{"formula": "rutile tin dioxide", "sg": "P4_2/mnm", "case": "molybdenum-on-tin substitution (Mo_Sn), net spin 0 μB at charge +2 and 1 μB at charge +1", "xc": "r2SCAN + one-dimensional multiphonon theory with HSE06 coupling", "remark": "other routes probably dominate; such values missed their lab check badly, and real capture can be far faster", "electron trapping cross-section at room temperature, direct multiphonon mechanism, trap charge +2 before capture [cm²]": 4.8e-15}